DFT results

We ran optB88-vdW on PdAs2 (space group Pnnm) and found that its enthalpy of formation is -0.27 eV/atom.